Simulation summary

PET-OMAD-S (machine-learned potential) gives half-Heusler SnAuLu a longitudinal wave speed cL in a polycrystal of 3.513 km/s, a vt (polycrystal) of 1.824 km/s and a Debye temperature (elastic) of 211.8 K.